DFT results

R-diniobium pentoxide, +1% [100] uniaxial strain by PW91 -> directional harmonic mean hole mass ⟨1/m_h*⟩⁻¹ 2.081 m₀, energy relative to the unstrained structure 0.739 meV/atom, tension-positive uniaxial stress 1.720 GPa
orthorhombic Te2Ta2Se9 [Fdd2] by DFT-PBE -> directional harmonic mean hole mass ⟨1/m_h*⟩⁻¹ 0.799 m₀
monoclinic AlB2N3 [Cm], (001) plane strained biaxially by -2.4% by rev-vdW-DF2 -> directional harmonic mean hole mass ⟨1/m_h*⟩⁻¹ 1.127 m₀, energy relative to the unstrained structure 18.79 meV/atom, mean biaxial stress (tension positive) -13.17 GPa
PdBr2 [C2/c], +1.2% shear strain between [001] and [010] by DFT (LDA) (remark: doubtful: the gap is so narrow that the bands may be inverted) -> directional harmonic mean hole mass ⟨1/m_h*⟩⁻¹ 1.115 m₀
rock-salt KBr [Fm-3m] by SCAN -> directional harmonic mean hole mass ⟨1/m_h*⟩⁻¹ 1.372 m₀
ordered Hf0.5Zr0.5S2, 2D slab, ε_biax = +1% in plane by DFT (LDA) -> directional harmonic mean hole mass ⟨1/m_h*⟩⁻¹ 0.236 m₀
cubic caesium tin bromide [Pm-3m] by DFT-PBEsol (remark: doubtful: the gap is so narrow that the bands may be inverted) -> directional harmonic mean hole mass ⟨1/m_h*⟩⁻¹ 0.028 m₀
BC8 carbon, (110) plane strained biaxially by -2.4% by SCC-DFTB (tight binding) -> directional harmonic mean hole mass ⟨1/m_h*⟩⁻¹ 0.631 m₀ [measured: C (diamond, Fd-3m): hole mass 1.1 m_e (single crystal, 1e+16 carriers per cm³, 300 K, type IIb, p-type, optical)]